Calculated properties

With RPBE//r2SCAN+rVV10, we obtain for the reaction SiHCl3(g) → SiHCl2* + Cl* (dissociative adsorption; the two halves go to the two atoms of one dimer) at whichever two nearby dimer atoms give the lowest path (bare Ge and bare Ge) on (001)-oriented silicon substrate with a clean 2×1 germanium cap three atomic layers thick (2.36 nm² cell) (remark: r2SCAN+rVV10 missed its lab check on barriers) an activation energy with respect to the adsorbed reactant of 0.60 eV, an E$_{TS}$ relative to separated reactants of 0.78 eV, a backward reaction barrier of 1.36 eV and an overall reaction barrier, maximum energy rise from any state to a subsequent state of 0.78 eV.
Calculations on the reaction O-Hf(C5H5)(NMe2)2* + H2O + H2O → O-Hf(C5H5)(NMe2)(OH)* + HNMe2 + H2O (co-reactant's ligand exchange; following O-H* + HfCp(NMe2)3 → O-Hf(C5H5)(NMe2)2* + HNMe2; the grafted Hf is bonded to one O of the surface) on silanol-terminated SiO$_2$(101) in the α-cristobalite structure, α$_{OH}$ = 4.9 OH/nm² (single silanols only) (1.63 nm² cell) with HSE06-D3(BJ)//r2SCAN+rVV10 (remark: r2SCAN+rVV10 missed its lab check on barriers) yield an activation energy with respect to the adsorbed reactant of 0.06 eV, an E$_{TS}$ relative to separated reactants of -0.42 eV, an activation energy of the reverse reaction starting from the adsorbed products of 0.89 eV and a ΔE‡_overall, largest rise from any state to a subsequent one, desorption step included of 0.81 eV.
Calculations on the reaction MoO2Br2 → MoO2Br* + Br* on clean TiN(100) surface (1.16 nm² cell) with rev-vdW-DF2//r2SCAN+rVV10 (remark: r2SCAN+rVV10 missed its lab check on barriers) yield an energy barrier with respect to the adsorbed state of 0.67 eV and an E$_{TS}$ relative to the separated reactants of -3.48 eV.
With rev-vdW-DF2//r2SCAN+rVV10, we obtain for the reaction HfCp(NMe2)3 → C11H22HfN3* + H* (by C-H scission; HfCp(NMe2)3 = (cyclopentadienyl)tris(dimethylamido)hafnium) on Ru(0001) at full monolayer H* coverage on fcc sites (1.01 nm² cell) (remark: r2SCAN+rVV10 missed its lab check on barriers; a lower, reacted state exists) an energy barrier with respect to the adsorbed state of 1.20 eV.